* ScGaN2 (R-3m, No. 166), under biaxial strain of +1% in the (0001) plane, other dimensions fixed: DFT (PBE) calculated Eg (direct) 2.449 eV